Simulation summary

crystal; symmetry; system; experimental value; method; remark; result
Ti3WNi2Al6; P2/m, monoclinic; -; -; DFT-LDA; -; density of electronic states g(E) within roughly 0.4 eV on either side of the Fermi level 0.599 states/eV per atom
HfMoTi2O8; C222, orthorhombic; -; -; DFT (PBEsol); doubtful: the average over energy may be far from the value at the Fermi level itself, and can even change the other way; "density of electronic states g(E) within roughly 0.4 eV on either side of the Fermi level 0.383 states/eV per atom; electron spin polarization in an energy window around E_F 67.21 %"
Ti5Ge3; P63/mcm, hexagonal; +1% biaxial strain in the (0001) plane; -; DFT-LDA; -; density of electronic states g(E) within roughly 0.4 eV on either side of the Fermi level 0.731 states/eV per atom
W3MoTe8; Pm, monoclinic; +2.25% uniaxial strain along [001], other dimensions held; -; PBE+D3(BJ); -; "density of electronic states g(E) within roughly 0.4 eV on either side of the Fermi level 0.305 states/eV per atom; energy difference ΔE with respect to the unstrained lattice 1.659 meV per atom; tension-positive uniaxial stress 0.772 GPa"
Cr3TaNb2C6; P-6, hexagonal; -; -; r2SCAN meta-GGA; -; density of electronic states g(E) within roughly 0.4 eV on either side of the Fermi level 0.393 states/eV per atom
HfNb2VO8; Cmmm; +1.6% uniaxial strain along [001], other dimensions held; -; DFT (PBEsol); doubtful: the average over energy may be far from the value at the Fermi level itself, and can even change the other way; density of electronic states g(E) within roughly 0.4 eV on either side of the Fermi level 0.406 states/eV per atom
PbGe5; C2/m, monoclinic; +3% uniaxial strain along [100], other dimensions held; -; LAK; -; density of electronic states g(E) within roughly 0.4 eV on either side of the Fermi level 0.174 states/eV per atom
ZrTa8AlC6; P-6m2; -; -; DFT-LDA; -; density of electronic states g(E) within roughly 0.4 eV on either side of the Fermi level 0.381 states/eV per atom
ScMn4Al8; I4/mmm, tetragonal; +0.5% uniaxial strain along [100]; -; DFT (PBEsol); -; "density of electronic states g(E) within roughly 0.4 eV on either side of the Fermi level 0.659 states/eV per atom; energy difference ΔE with respect to the unstrained lattice 0.265 meV per atom; tension-positive uniaxial stress 1.369 GPa"
B2 MnPd; -; -; -; LDA (VWN); doubtful; density of electronic states g(E) within roughly 0.4 eV on either side of the Fermi level 0.630 states/eV per atom
MnAs4; P-1; -; -; DFT (PBEsol); -; density of electronic states g(E) within roughly 0.4 eV on either side of the Fermi level 0.385 states/eV per atom
ZrWN2; P-6, hexagonal; -3% biaxial strain in the (0001) plane; -; DFT (PBE); -; "density of electronic states g(E) within roughly 0.4 eV on either side of the Fermi level 0.161 states/eV per atom; energy difference ΔE with respect to the unstrained lattice 40.81 meV per atom; mean in-plane stress (negative in compression) -18.58 GPa"
Ruddlesden-Popper Sr3Fe2O6; -; -; -; DFT (PBE); doubtful; "density of electronic states g(E) within roughly 0.4 eV on either side of the Fermi level 0.337 states/eV per atom; electron spin polarization in an energy window around E_F -57.68 %"
HfMoSi; Pnma, orthorhombic; -; -; DFT (PBE); -; density of electronic states g(E) within roughly 0.4 eV on either side of the Fermi level 0.436 states/eV per atom
Ni3B; Pnma, orthorhombic; at 3 GPa; -; DFT (PBEsol); -; density of electronic states g(E) within roughly 0.4 eV on either side of the Fermi level 0.871 states/eV per atom
HfZrNbN3; P3m1; +3.6% biaxial strain in the (10-10) plane, other dimensions held; -; r2SCAN meta-GGA; -; density of electronic states g(E) within roughly 0.4 eV on either side of the Fermi level 0.407 states/eV per atom
WGeSi; Amm2; +1% uniaxial strain along [010]; -; LAK; doubtful; density of electronic states g(E) within roughly 0.4 eV on either side of the Fermi level 0.117 states/eV per atom
Pb5Ge7; P3, trigonal; on the lattice of Sn5Ge7; -; DFT-LDA; -; density of electronic states g(E) within roughly 0.4 eV on either side of the Fermi level 0.254 states/eV per atom
YScPt2Ga10; Pmmm; -; -; r2SCAN meta-GGA; -; density of electronic states g(E) within roughly 0.4 eV on either side of the Fermi level 0.314 states/eV per atom
LaFeO3; Imma, orthorhombic; -; LaFeO3 (orthorhombic perovskite, Pnma): ordered moment 4.4 μB (for Fe, neutron diffraction); DFT (PBEsol); -; "density of electronic states g(E) within roughly 0.4 eV on either side of the Fermi level 0.489 states/eV per atom; electron spin polarization in an energy window around E_F -62.59 %; highest spin moment of any atom 2.558 μ_B"
TaMo3Se8; P-6m2, hexagonal; -; -; GFN1-xTB (tight binding); -; density of electronic states g(E) within roughly 0.4 eV on either side of the Fermi level 0.287 states/eV per atom
CaIn; I4/mmm, tetragonal; -; -; DFT-LDA; -; density of electronic states g(E) within roughly 0.4 eV on either side of the Fermi level 0.434 states/eV per atom
Co4Hf4Si7; I4/mmm; +3% biaxial strain in the (001) plane, other dimensions held; -; DFT (PBE); -; "density of electronic states g(E) within roughly 0.4 eV on either side of the Fermi level 0.494 states/eV per atom; energy difference ΔE with respect to the unstrained lattice 33.67 meV per atom; mean in-plane stress (negative in compression) 12.21 GPa"
Si2CGe; P3m1, trigonal; +1.5% shear strain between [11-20] and [1-100]; -; GFN1-xTB (tight binding); -; "density of electronic states g(E) within roughly 0.4 eV on either side of the Fermi level 0.112 states/eV per atom; energy difference ΔE with respect to the unstrained lattice 0.676 meV per atom; shear stress σ_s 0.893 GPa"